Calculated properties

Formula & Symmetry & Method & Remark & Formation enthalpy [eV atom⁻¹] \\
\hline
Al3C2F & P-4m2 & DFT (PBEsol) & doubtful: it includes the strain energy of another functional's geometry & -0.26 \\
HfTa$_3$Nb$_2$N$_6$ & P3m1 & DFT (PBEsol) & - & -1.23 \\
NaBe2Ge2 & P4/nmm & DFT (PBE) & - & 0.07 \\
TiMo$_3$S$_8$ & P$\bar{6}$m2 & SevenNet-0 (machine-learned potential) & doubtful: it includes the strain energy of another functional's geometry & -0.95 \\
Y$_2$Sc$_4$InN$_7$ & Cm & DFT (LDA) & - & -1.88 \\
Hf2SSe2Te & Cm & PBE+D3(BJ) & - & -1.29 \\
PbGe3Se2Te2 & C2/m & DFT (PBE) & doubtful: it includes the strain energy of another functional's geometry & -0.19 \\
Sn3P4 & P63/m & DFT (PBEsol) & - & 0.26 \\
WMo$_3$N$_4$ & P$\bar{3}$m1 & DFT (PBE) & doubtful: it includes the strain energy of another functional's geometry & -0.34 \\
NbRu$_2$Ir & Fm$\bar{3}$m & SevenNet-0 (machine-learned potential) & - & -0.25 \\
Sr$_2$ZrHfO$_6$ & Amm2 & PW91 & doubtful: it includes the strain energy of another functional's geometry & -3.47 \\
Zr$_2$CN & P4/mmm & DFT (PBE) & doubtful: it includes the strain energy of another functional's geometry & -1.40 \\
CaRuO$_3$ & Cmcm & DFT (LDA) & - & -2.32 \\
ScGa$_3$B$_3$ & R3m & DFT (PBEsol) & - & 0.28 \\
Rb$_4$MnO$_4$ & P$\bar{1}$ & PBE+U & - & -1.65 \\
TaW$_2$MoSe$_8$ & P3m1 & DFT (PBE) & doubtful: it includes the strain energy of another functional's geometry & -0.62 \\
ScCuOTe & Pmm2 & DFT (r2SCAN) & doubtful: it includes the strain energy of another functional's geometry & -1.55 \\
MoWS$_2$Se$_2$ & P3m1 & PBE+D3(BJ) & - & -0.80 \\
In$_2$GaSe$_3$ & P$\bar{3}$m1 & DFT (PBEsol) & - & -0.43 \\
DyVB$_4$ & Pbam & DFT (PBE) & - & -0.71 \\
WAs & I41md & MACE-MPA-0 (machine-learned potential) & - & 0.16 \\
TaHfC$_2$ & C2/m & DFT (r2SCAN) & doubtful: it includes the strain energy of another functional's geometry & -0.96 \\
Sr$_2$ZrPbO$_6$ & P4/mmm & rSCAN & doubtful: it includes the strain energy of another functional's geometry & -2.73 \\
HfZrN$_2$ & C2 & DFT (r2SCAN) & - & -1.99 \\
WTiS$_2$Se$_2$ & Cm & PBE+D3(BJ) & - & -0.90 \\
LaNi$_2$GaSi & I4mm & DFT (r2SCAN) & - & -0.67 \\
PbHgSSe & R3m & DFT (r2SCAN) & doubtful: it includes the strain energy of another functional's geometry & -0.35 \\
WTaNbMo3 & Cmm2 & DFT (r2SCAN) & - & -0.07 \\
ZrSi$_3$O$_8$ & C2 & DFT (PBE) & - & -2.75 \\
Pb2SnTiO6 & Pmm2 & revPBE & doubtful: it includes the strain energy of another functional's geometry & -1.68 \\
Cs$_3$ZnCl$_5$ & I4/mcm & SevenNet-l3i5+D3(BJ) (machine-learned potential) & - & -1.91 \\
LiAgCSe$_3$ & Cc & DFT (PBEsol) & - & 0.01 \\